At the LDA level, NiLa2As (Pnma) shows an electronic density of states near the Fermi level (within about 0.4 eV) of 0.792 states/eV per atom. According to r²SCAN, MoW3Rh8 (Cm) (Imm2 order) has an electronic density of states near the Fermi level (within about 0.4 eV) of 0.709 states/eV per atom and a relative energy vs. Cm ordering of 0.138 meV/atom. According to HSE, AgSbH6 (P4/mmm) (P4/mmm-ordered, unlike-pair fraction 33%) has an electronic density of states near the Fermi level (within about 0.4 eV) of 0.117 states/eV per atom. At the SCAN level, Pd3Te8 (R-3) (under 2 GPa) shows an electronic density of states near the Fermi level (within about 0.4 eV) of 0.492 states/eV per atom. At the HSE level, Bi2Rb6SC4O16 (Fd-3) shows an electronic density of states near the Fermi level (within about 0.4 eV) of 0.174 states/eV per atom. At the SOGGA level, ordered TiWS0.5Se3.5 (P3m1) shows an electronic density of states near the Fermi level (within about 0.4 eV) of 0.299 states/eV per atom. At the BEEF-vdW level, Ta4CdC3 (P63/mmc) shows an electronic density of states near the Fermi level (within about 0.4 eV) of 0.292 states/eV per atom. According to r2SCAN+D3(BJ), LuSe5 (Cmcm) (under 3 GPa) has an electronic density of states near the Fermi level (within about 0.4 eV) of 0.428 states/eV per atom. At the vdW-DF-cx level, GaOsO4 (P21/c) ((100) biaxial strain, ε = -0.5%) shows an electronic density of states near the Fermi level (within about 0.4 eV) of 0.548 states/eV per atom. According to v2-sregTM, Sn3WSe8 (P2/m) has an electronic density of states near the Fermi level (within about 0.4 eV) of 0.269 states/eV per atom. According to rVV10, C10H6Cl2AgI4N2 (P-1) has an electronic density of states near the Fermi level (within about 0.4 eV) of 0.131 states/eV per atom. According to rev-vdW-DF2, In6S2Se2Te5 (C2/m) has an electronic density of states near the Fermi level (within about 0.4 eV) of 0.273 states/eV per atom. At the GGA-PBEsol level, Zn11Ca2Ba (Immm) shows an electronic density of states near the Fermi level (within about 0.4 eV) of 0.357 states/eV per atom. According to r2SCAN+rVV10, Mo2Sn3Se10 (C2/m) (remark: doubtful: the cells may differ in a second way, such as a distortion that only some of them made, so their differences needn't come from the stated change) has an electronic density of states near the Fermi level (within about 0.4 eV) of 0.418 states/eV per atom. At the GGA-PBEsol level, Al7Mo6 (R-3m) shows an electronic density of states near the Fermi level (within about 0.4 eV) of 0.565 states/eV per atom, a G_H of 103.3 GPa, a Hill Young's modulus E_H of 260.4 GPa, a single-crystal elastic constant C11 of 332.0 GPa, a single-crystal elastic constant C12 of 101.8 GPa and a single-crystal elastic constant C13 of 96.30 GPa. According to OFR2, Cu3Mn2Ge (P63/mmc) (remark: not the ground state) has an electronic density of states near the Fermi level (within about 0.4 eV) of 0.584 states/eV per atom, a degree of spin polarisation around E_F of -40.27 % and a highest spin moment of any atom of 3.805 μB. According to r²SCAN, ordered Cu2Zn0.5Cd0.5AlTe4 (Amm2) ((001) biaxial strain, ε = -1%) has an electronic density of states near the Fermi level (within about 0.4 eV) of 0.443 states/eV per atom, an E_strain of 0.727 meV/atom and a mean in-plane stress σ_∥ (positive = tensile) of -0.538 GPa. According to GGA-PBEsol, Ni2PtCo2Mn3 (Fmm2) (biaxially strained by +2.4% in the (001) plane, cell otherwise fixed) (remark: doubtful) has an electronic density of states near the Fermi level (within about 0.4 eV) of 1.184 states/eV per atom, a highest spin moment of any atom of 3.014 μB, an E_strain of 18.09 meV/atom and a mean in-plane stress σ_∥ (positive = tensile) of 9.799 GPa. At the HSE level, YInSe2 (Cmme) shows an electronic density of states near the Fermi level (within about 0.4 eV) of 0.104 states/eV per atom. According to HSE, rock-salt zirconium(III) nitride has an electronic density of states near the Fermi level (within about 0.4 eV) of 0.262 states/eV per atom. At the r2SCAN+rVV10 level, MoTaTi2S8 (Pmm2) shows an electronic density of states near the Fermi level (within about 0.4 eV) of 0.370 states/eV per atom. At the r²SCAN level, CaAg2Se4 (I41/a) (at 1 GPa) shows an electronic density of states near the Fermi level (within about 0.4 eV) of 0.288 states/eV per atom. According to GGA-PBEsol, ordered Sn1.5Ge3.5Pb3 (R3m) has an electronic density of states near the Fermi level (within about 0.4 eV) of 0.200 states/eV per atom. At the r2SCAN+D3(BJ) level, Sn4Ti (Cmmm) shows an electronic density of states near the Fermi level (within about 0.4 eV) of 0.507 states/eV per atom, a G_H of 38.33 GPa, a Hill Young's modulus E_H of 98.15 GPa, a VRH Poisson's ratio of 0.280, a longitudinal sound velocity v_l (polycrystalline) of 4.241 km/s and a polycrystalline shear wave velocity of 2.344 km/s. At the r²SCAN level, Cu7Pt5 (Cm) ((001) biaxial strain, ε = -1.5%) shows an electronic density of states near the Fermi level (within about 0.4 eV) of 0.568 states/eV per atom, an E_strain of 3.401 meV/atom and a mean in-plane stress σ_∥ (positive = tensile) of -2.826 GPa. At the SG4 level, Y8P4TeSe3 (Imm2) (at 1 GPa) shows an electronic density of states near the Fermi level (within about 0.4 eV) of 0.351 states/eV per atom. At the GGA-PBEsol level, copper germanium selenide (Fdd2) (under 2 GPa) shows an electronic density of states near the Fermi level (within about 0.4 eV) of 0.158 states/eV per atom. According to GGA-PBEsol, GeSnC (Imma) (remark: doubtful: the cells may differ in a second way, such as a distortion that only some of them made, so their differences needn't come from the stated change) has an electronic density of states near the Fermi level (within about 0.4 eV) of 0.272 states/eV per atom. According to HSE, FeMnCo2Pt8 (P-31m) has an electronic density of states near the Fermi level (within about 0.4 eV) of 0.439 states/eV per atom, a degree of spin polarisation around E_F of -29.24 % and a highest spin moment of any atom of 4.188 μB. At the rMS-RPBEl level, Sn4VS10 (P-3m1) shows an electronic density of states near the Fermi level (within about 0.4 eV) of 0.189 states/eV per atom, a degree of spin polarisation around E_F of 86.82 % and a highest spin moment of any atom of 1.474 μB. At the r²SCAN level, GaMn2Nb (Fm-3m) (ferromagnetic configuration) shows an electronic density of states near the Fermi level (within about 0.4 eV) of 0.557 states/eV per atom, a degree of spin polarisation around E_F of -3.48 % and a highest spin moment of any atom of 3.471 μB. According to r²SCAN, Zn2IrSc3 (I4/mmm) (I4/mmm-ordered, unlike-pair fraction 56%) has an electronic density of states near the Fermi level (within about 0.4 eV) of 0.532 states/eV per atom and a relative energy vs. P4/mmm ordering of -17.94 meV/atom.